r2SCAN+rVV10 gives a CuInP2S6-type CuYP2Se6 monolayer (uniform polarization reversal at fixed lattice, starting with the dipole pointing up, s is the path length over all atoms) (remark: not checked against measurements) a vacuum-to-vacuum electrostatic potential step (top minus bottom, s = 0.23 Å) of 0.34 V, a vacuum-to-vacuum electrostatic potential step (top minus bottom, s = 0.48 Å) of 0.29 V, a vacuum-to-vacuum electrostatic potential step (top minus bottom, s = 0.69 Å) of 0.24 V, a vacuum-to-vacuum electrostatic potential step (top minus bottom, s = 1.04 Å) of 0.14 V, a vacuum-to-vacuum electrostatic potential step (top minus bottom, s = 1.5 Å) of 0.07 V and a vacuum-to-vacuum electrostatic potential step (top minus bottom, s = 1.8 Å) of 0.00 V.